crystal & case & theory & remark & ΔBE(Cu 2p3/2) vs. the substrate peak [eV] & initial-state contribution to the Cu 2p3/2 core-level shift relative to the substrate peak [eV] & Cu 2p3/2 final-state shift vs. the substrate line [eV] \\
\hline
clean (111)-oriented Cu$_2$O surface & surface Cu atom (bonded to O, and to 2 C of the adsorbate; 0.4 Å below the adsorbate-free surface's top heavy atom) beside intact adsorbed Ru(EtCp)2, adsorbed at a surface density of 0.81 × 10¹⁴ per cm² & r2SCAN ΔSCF on r2SCAN+rVV10 geometries & its lab check passed, but had no case like this; another termination may be more stable; the surface is metastable, as it has a lower form; less sure for a transition metal in a compound & 0.51 & 0.00 & 0.51 \\